Computed values

* triclinic hilgardite (Ca<sub>2</sub>B<sub>5</sub>O<sub>9</sub>Cl·H<sub>2</sub>O) in P1: HSE calculated least direct gap 7.07 eV
* CaIrSb in F-43m: anisotropic Eliashberg theory in r²SCAN superconducting temperature by anisotropic Eliashberg theory in r2SCAN 5.4 K
* NdTbO<sub>3</sub> in P3m1: r²SCAN, at 300 K with vibrations volume at 300 K with vibrations by r2SCAN 14.80 Å³ per atom
* SrLu<sub>2</sub>Pd<sub>3</sub> in P4/mmm: r²SCAN, for the best-conducting or the mean polarisation energy of the lowest plasmon for the best-conducting or the mean polarisation 11.14 eV
* LiYSbAs in P4/nmm: GGA-PBEsol resistivity at 300 K of a square wire 8 nm wide 50.8 μΩ cm
* MnMoN<sub>2</sub> in Pbcm: r²SCAN largest atomic moment 3.81 μB, magnetisation 0.00 T, lead of parallel spins over the best other order -307 meV per magnetic atom
* K5LiSb2 in P63/mmc: r²SCAN calculated band gap 0.83 eV
* Be2Os(CN)6 in Immm: GGA-PBEsol volume 18.7 Å³ per atom
* Nb<sub>6</sub>C<sub>3</sub>P<sub>2</sub>Cl<sub>2</sub> in P-3m1: r²SCAN+rVV10 volume 14.8 Å³ per atom
* Hg<sub>3</sub>ZrSe<sub>2</sub>Br<sub>6</sub> in C2/c: HSE calculated least direct gap 3.22 eV
* LuScAu<sub>2</sub>Ge<sub>2</sub> in P3m1: r²SCAN calculated band gap 0.00 eV
* PbSn<sub>2</sub>I<sub>6</sub> in R-3m: rev-vdW-DF2 volume 41.3 Å³ per atom
* chalcopyrite CuBS<sub>2</sub>: r²SCAN mean hole mass in r2SCAN 0.95 mₑ, density-of-states mass of the electrons 0.47 mₑ, electron mass in the lightest direction 0.38 mₑ, electron mass in the heaviest direction 0.78 mₑ, electrons' distance to the next band at their edge 1.21 eV, density-of-states mass of the holes 0.92 mₑ
* Ca<sub>5</sub>O(O<sub>2</sub>)<sub>4</sub> in R-3m: HSE06, of the electrons alone, at long wavelengths birefringence 0.128, refractive index 1.694
* Li2CaGeO4 in I-42m: r²SCAN, of the electrons alone, at long wavelengths refractive index 1.769, birefringence 0.011
* BeICl in Ima2: HSE calculated least direct gap 5.66 eV
* AsOBr in P2<sub>1</sub>/m: r²SCAN+rVV10 calculated band gap 1.97 eV
* Li<sub>2</sub>BeSe<sub>2</sub> in P2/m: r²SCAN+rVV10 formation energy -1.17 eV per atom
* MgNb2O4 in Pmma: r²SCAN volume 11.1 Å³ per atom
* Ba(N<sub>3</sub>)Cl in P2<sub>1</sub>/m: HSE electronic permittivity 2.99, lowest optical vibration at Γ 61 cm⁻¹, highest vibration at Γ, with the longitudinal shift 2261 cm⁻¹
* Si(OH)F3 in C2221: r²SCAN density 3.20 g/cm³, energy above competing phases 50 meV/atom, cohesive energy 4.80 eV/atom
* Sc<sub>3</sub>SbO<sub>7</sub> in R-3c: r²SCAN magnetic moment 0.00 μB per atom
* Nb<sub>2</sub>Sn in I4/mmm: r²SCAN volume 19.1 Å³ per atom
* CaPt<sub>6</sub>B<sub>4</sub> in P-3m1: r²SCAN+rVV10 magnetic moment 0.00 μB per atom
* La<sub>2</sub>Ga<sub>2</sub>I in P6<sub>3</sub>/mmc: phonons alone in r²SCAN, at 300 K mean free path of electrons at 300 K in r2SCAN 5.4 nm
* Al4CrO5(OH)5 in Cm: r²SCAN density 3.36 g/cm³, energy above competing phases 22 meV/atom, cohesive energy 5.26 eV/atom
* Na<sub>2</sub>TiO<sub>3</sub> in P2<sub>1</sub>/c, gap: G0W0: the Bethe-Salpeter equation (on r²SCAN's bands, from G0W0's gap) calculated photon energy of the first bright exciton (counted from G0W0's gap) 4.46 eV
* CsRu<sub>2</sub>As<sub>2</sub> in I4/mmm: r²SCAN magnetic moment 0.00 μB per atom
* In2(BF4)F in C2/m: r²SCAN magnetic moment 0.00 μB per atom
* PbSb<sub>2</sub>S<sub>4</sub> in R-3m: HSE calculated band gap 1.22 eV; vs observed: PbSb2S4 (zinkenite, orthorhombic): band gap 1.13 eV (300 K, photoconductivity spectra)
* In<sub>5</sub>Sn<sub>3</sub> in Cmcm: r²SCAN spin polarisation of the current, negative for the minority spin 0.0 %, lowest plasma frequency of any direction 1.71 eV, highest plasma frequency of any direction 5.20 eV, resistivity times mean free path 22.7 10⁻¹⁶ Ω m², resistivity times mean free path, along the best axis 15.5 10⁻¹⁶ Ω m², resistivity times mean free path, along the worst axis 94.9 10⁻¹⁶ Ω m²
* CsNi<sub>2</sub>Te<sub>3</sub> in P-3m1: r²SCAN+rVV10 calculated Kane energy of the transition across the least direct gap 0.42 eV, calculated height of the onset of absorption above the band gap 0.20 eV